Task: estimate the DFT (r2SCAN) result for the (112̄0) hexagonal CaLaPt₄In₂ surface [P6̄m2] (6.9 Å film).
Answer: specific surface energy 1.06 J/m2

Q: What does r2SCAN+SOC give for a neutral missing vanadium atom (site 1 of 2) in monoclinic Ta₂WV₃C₆ [C2/m] (24-atom cell)?
A: The electronic density of states near the Fermi level (within about 0.4 eV) is 0.426 states/eV per atom.